Q: What does r2SCAN meta-GGA give for Au4In3Y (R-3m)?
A: The plasma frequency is 5.65 eV, the rms Fermi velocity ⟨v_F²⟩^(1/2) is 8.08 ×10⁵ m/s, the product of resistivity and mean free path is 13.4 ×10⁻¹⁶ Ω m², the minimum plasma frequency is 5.01 eV, the ħω_p (max) is 5.94 eV and the ρλ product along the best axis is 12.5 ×10⁻¹⁶ Ω m².